DFT results

Crystal  Symmetry  Case  Functional  Remark  Result
Zn2Hg2CdSe5  Imm2  -  r2SCAN  -  me* 0.05 m_e
HfNi2Si2  I4/mmm  As substituting for Si, 1 in 18  BEEF-vdW  -  electronic DOS in a window of about ±0.4 eV centered on the Fermi energy 0.527 states/eV per atom
V2TiBaO8  C2/m  N at the O position (N_O) (site 1 of 3), 1 in 32  r²SCAN+rVV10  -  total spin magnetic moment of the cell 1 μB; largest on-site spin moment 0.618 μB
Al4Co5Fe  -  slab model of the (110) surface, about 8 Å thick, with Sn for the outermost Al  HSE06  doubtful  work function Φ 4.25 eV